the hafnium–thallium neutral-atom pair in isolation (lowest electronic state found, relative to the separated-atom limit) was studied in scalar-relativistic MP2 (remark: not checked against measurements), where its E_int at R = 0.9 Å equals 524.7 eV, its E_int at R = 1 Å equals 324.1 eV and its E_int at R = 1.1 Å equals 205.9 eV. Within scalar-relativistic ωB97M-V, the technetium–rhenium neutral-atom pair in isolation (lowest electronic state found, relative to the separated-atom limit) (remark: not checked against measurements; lacks spin-orbit coupling, which matters here) is found to have an E_int at R = 1.1 Å of 132.8 eV, an E_int at R = 1.2 Å of 78.51 eV, an E_int at R = 1.3 Å of 45.14 eV, an E_int at R = 1.4 Å of 24.86 eV, an E_int at R = 1.5 Å of 12.77 eV and an E_int at R = 1.6 Å of 5.692 eV.